Simulation summary

formula	system	method	remark	hole capture barrier from Marcus theory (initial charge state +1) [eV]
m-hafnium dioxide	pair made of Al on the Hf site and an O vacancy, 3-fold Hf-coordinated O site, mean distance 2.08 Å, total magnetic moment 1 μB for q = +2 and 0 μB for q = +1, metastable configuration for q = +1	HSE06	the host also self-traps holes; from an extrapolated curve; such barriers missed their lab check, and real ones can be far lower	0.13